Simulation summary

When *CH3C(CH2)N → *CH3C(CH)N + *H on the Co/Si-terminated CoSi(100) facet is calculated with harmonic transition-state theory on r2SCAN+rVV10//rev-vdW-DF2 (remark: the same calculation in rev-vdW-DF2 missed its lab check on barriers; the energy of spin polarization is rev-vdW-DF2's; the slab's lower magnetic state isn't used), the log₁₀ of the forward rate constant kf (s⁻¹) at 200 °C is 7.6, the log₁₀ of the forward rate constant kf (s⁻¹) at 300 °C is 8.6 and the log₁₀ of the forward rate constant kf (s⁻¹) at 400 °C is 9.3. When Al–Cl bond scission on Al-terminated Al3Ta(110) (*Al(N(CH3)2)Cl2 → *Al(N(CH3)2)Cl + *Cl) is calculated with harmonic transition-state theory on RPBE//rev-vdW-DF2, the log₁₀ of the forward rate constant kf (s⁻¹) at 200 °C is 8.4, the log₁₀ of the forward rate constant kf (s⁻¹) at 300 °C is 9.2, the log₁₀ of the forward rate constant kf (s⁻¹) at 400 °C is 9.8, the log10(k_rev/s⁻¹) at 300 °C, per site at unit coverages is 11.7 and the log10 of the reactive uptake coefficient per gas-surface collision at T = 300 °C is 0.0.